With r2SCAN+rVV10, we obtain for wz-GaN:Mg,Si with 8.33% Mg and 8.33% Si as percentages of all cation sites ((0001) thin film under +2% biaxial strain, one quasirandom Ga₄₀Mg₄Si₄N₄₈ supercell, monodomain state) a clamped-ion piezoelectric constant e33 of -0.72 C/m², an internal-strain part of the piezoelectric constant e33 of 1.80 C/m² and a clamped-ion elastic constant C33 of 430 GPa.
Calculations on wurtzite ZnS with 33.3% Mg on the cation sublattice (zero pressure, one Zn₃₂Mg₁₆S₄₈ SQS, single-domain state) with r2SCAN+rVV10 yield a clamped-ion piezoelectric constant e33 of -0.60 C/m², an internal-strain part of the piezoelectric constant e33 of 0.97 C/m² and a clamped-ion elastic constant C33 of 165 GPa.
With r2SCAN+rVV10, we obtain for Al- and V-codoped o-ZrO₂ (Pca2₁), Al at 3.12% and V at 3.12% of the cation sublattice (mechanically free, single Zr₃₀AlVO₆₄ SQS, monodomain, long axis as 1, polarization as 3, sign of P taken from the fluorite reference) a clamped-ion piezoelectric constant e33 of 0.62 C/m², an internal-strain part of the piezoelectric constant e33 of -2.47 C/m² and a clamped-ion elastic constant C33 of 432 GPa.